With SevenNet-l3i5 (machine-learned potential), we obtain for CaAuF5 (space group P-1) (remark: without LO-TO splitting) a top optical phonon of 565 cm-1.
Calculations on Al5Ir4Rh (space group P4/mmm, #123) with PET-OMat-S (machine-learned potential) (remark: without LO-TO splitting) yield a top optical phonon of 410 cm-1.